| Crystal | Space group | Case | Theory | Remark | Result |
|---|---|---|---|---|---|
| Pb2CdSnS4 | Pmm2 | - | TASK | doubtful: the gap is so narrow that the bands may be inverted | reciprocal of the direction-averaged inverse hole effective mass 0.104 m₀ |
| NaCu2VSe4 | P-42m | - | SCAN | doubtful | reciprocal of the direction-averaged inverse hole effective mass 0.673 m₀ |
| Sc2Si4O11 | P-1 | at 1.5 GPa | r2SCAN+rVV10 | doubtful | reciprocal of the direction-averaged inverse hole effective mass 5.580 m₀ |
| Ba2GeSe4 | P21/m | +2% biaxial strain in the (100) plane | r²SCAN | - | reciprocal of the direction-averaged inverse hole effective mass 0.552 m₀; strain energy per atom 3.091 meV/atom; average in-plane stress (tensile positive) 0.819 GPa |
| BaAl2TiO6 | P4/mmm | on the lattice of BaAl2HfO6 | r²SCAN | doubtful | reciprocal of the direction-averaged inverse hole effective mass 1.896 m₀ |
| ilmenite-type zinc metastannate | - | -0.5% uniaxial strain along [0001] | PBEsol | - | reciprocal of the direction-averaged inverse hole effective mass 2.587 m₀; strain energy per atom 0.195 meV/atom; σ (uniaxial, tension positive) -0.842 GPa |
| Hf2Ti2SnS10 | C2/m | - | rev-vdW-DF2 | - | reciprocal of the direction-averaged inverse hole effective mass 0.673 m₀ |
| Cd5MgS3Te3 | Cm | - | r²SCAN | - | reciprocal of the direction-averaged inverse hole effective mass 0.363 m₀ |
| Kr (krypton) | Im-3m | - | r2SCAN+D3(BJ) | doubtful: two programs disagree under rVV10 | reciprocal of the direction-averaged inverse hole effective mass 2.154 m₀ |
| Sc2Al2GaN5 | R-3m | - | r²SCAN | - | reciprocal of the direction-averaged inverse hole effective mass 0.683 m₀; isotropic shear modulus μ (Hill approximation) 149.3 GPa; E_VRH 370.7 GPa; elastic constant C11 486.1 GPa; elastic constant C12 137.9 GPa |
| Ga2S2Te | I41md | -2% biaxial strain in the (110) plane | EV93 | doubtful | reciprocal of the direction-averaged inverse hole effective mass 0.703 m₀ |
| InBiSe2 | R3m | +0.5% uniaxial strain along [1-100] | LDA | doubtful: the k-points may have missed a band edge, or a crossing of bands | reciprocal of the direction-averaged inverse hole effective mass 0.123 m₀ |
| Rb2PbCl4 | C2/m | - | PBEsol | doubtful | reciprocal of the direction-averaged inverse hole effective mass 1.911 m₀ |
| Ba2La2Cu2Se3S3 | Pm | +1.5% biaxial strain in the (001) plane | r²SCAN | doubtful | reciprocal of the direction-averaged inverse hole effective mass 1.711 m₀ |
| ordered Mg0.25Cd0.75Te | I-42m | +1.5% biaxial strain in the (110) plane, other dimensions held | r²SCAN | - | reciprocal of the direction-averaged inverse hole effective mass 0.293 m₀; strain energy per atom 3.883 meV/atom; average in-plane stress (tensile positive) 1.289 GPa |
| AsS3F | Pc | on the lattice of PS3F | rev-vdW-DF2 | - | reciprocal of the direction-averaged inverse hole effective mass 0.391 m₀ |
| wurtzite-stannite MgCu2SiSe4 | - | - | PBEsol | - | reciprocal of the direction-averaged inverse hole effective mass 0.379 m₀ |
| In2Al5P3As4 | R3m | at 4 GPa | EV93 | - | reciprocal of the direction-averaged inverse hole effective mass 0.323 m₀ |
| Sr4TiGeO8 | Cmmm | - | PBEsol | doubtful | reciprocal of the direction-averaged inverse hole effective mass 1.385 m₀ |
| PdPtSn2S6 | Cm | - | r2SCAN+rVV10 | - | reciprocal of the direction-averaged inverse hole effective mass 1.135 m₀ |
| Na3NO3Se | R3c | - | PBEsol | doubtful | reciprocal of the direction-averaged inverse hole effective mass 6.082 m₀ |
| CH4N2Se | P4/nmm | - | r2SCAN+D3(BJ) | - | reciprocal of the direction-averaged inverse hole effective mass 1.668 m₀ |
| Cs2MgZnP2 | P-4m2 | - | r²SCAN | doubtful | reciprocal of the direction-averaged inverse hole effective mass 0.439 m₀ |
| BiAs3Se6 | P21/m | +0.75% biaxial strain in the (001) plane | r²SCAN | - | reciprocal of the direction-averaged inverse hole effective mass 0.654 m₀; strain energy per atom 0.512 meV/atom; average in-plane stress (tensile positive) 0.415 GPa |